N_O near the a-HfO2/a-InGaZn4O7 interface, 0.5 Å into the amorphous InGaZn4O7 from interface 1; r²SCAN (remark: one site in one model; shallow levels aren't counted; the defect moves or rebonds away from this site; a more oxidized form may be more stable; its depth differs with its charge); stable charge state at the VBM of amorphous InGaZn4O7: 5 e